We ran PET-OMat-S (machine-learned potential) on tetragonal ordered Mg0.25Zn0.75Se [P-4m2, No. 115] (remark: without LO-TO splitting) and found that its top zone-centre optical mode is 319 cm-1.
When Au2NiSn [P4/nmm] is calculated with GGA-PBEsol (remark: without LO-TO splitting), the top zone-centre optical mode is 205 cm-1.
When monoclinic lanthanum niobium oxide La5Nb2O12 [C2/m, No. 12] is calculated with MACE-MPA-0 (machine-learned potential) (remark: without LO-TO splitting), the top zone-centre optical mode is 615 cm-1.
When tetragonal intermetallic V5Ga4 [I4/mmm, No. 139] is calculated with PET-OMat-S (machine-learned potential) (remark: without LO-TO splitting), the top zone-centre optical mode is 311 cm-1.
When Ti5W4Al [P4/mmm] is calculated with GGA-PBEsol (remark: without LO-TO splitting), the top zone-centre optical mode is 318 cm-1.
When MgCoPb [P4/nmm] is calculated with PET-OMat-S (machine-learned potential) (remark: without LO-TO splitting), the top zone-centre optical mode is 253 cm-1.
When trigonal BaGe4O9 [P321, No. 150] (-0.8% isotropic strain within the (11-20) plane) is calculated with r²SCAN (remark: without LO-TO splitting), the top zone-centre optical mode is 909 cm-1.
We ran GGA-PBEsol on trigonal Ba2GeTe3 [P-3m1, No. 164] (remark: without LO-TO splitting) and found that its top zone-centre optical mode is 136 cm-1.
We ran PET-OMat-S (machine-learned potential) on orthorhombic intermetallic Mg2Gd3Cd [Cmmm, No. 65] (remark: without LO-TO splitting) and found that its top zone-centre optical mode is 204 cm-1.
When trigonal CsSnSbBr6 [P312, No. 149] is calculated with PET-OMat-S (machine-learned potential) (remark: without LO-TO splitting), the top zone-centre optical mode is 162 cm-1.
We ran MACE-MPA-0 (machine-learned potential) on Sr2SnTe3 [P-3m1] (remark: without LO-TO splitting) and found that its top zone-centre optical mode is 150 cm-1.
When monoclinic lead mercury selenide PbHg5Se6 [C2/m, No. 12] is calculated with r²SCAN (remark: without LO-TO splitting), the top zone-centre optical mode is 190 cm-1.
We ran SevenNet-0 (machine-learned potential) on orthorhombic ruthenium chromium antimonide RuCrSb2 [Pmc2_1, No. 26] (remark: without LO-TO splitting) and found that its top zone-centre optical mode is 192 cm-1.
We ran GGA-PBEsol on orthorhombic intermetallic LaIrPb2 [Cmcm, No. 63] (remark: without LO-TO splitting) and found that its top zone-centre optical mode is 177 cm-1.
When cubic intermetallic Hf3Pd [Pm-3n, No. 223] is calculated with GGA-PBEsol (remark: without LO-TO splitting), the top zone-centre optical mode is 204 cm-1.
When tetragonal silver yttrium fluoride AgYF4 [P4/mmm, No. 123] is calculated with PET-MAD-S 1.6+D3(BJ) (machine-learned potential) (remark: without LO-TO splitting), the top zone-centre optical mode is 419 cm-1.